At the HSE06 level, LuScTa2O8 (P2) shows a theoretical min. direct gap of 5.87 eV.
According to r2SCAN, the (001) surface of Y2Ir2Ge (C2/c) has a work function φ of 3.21 eV.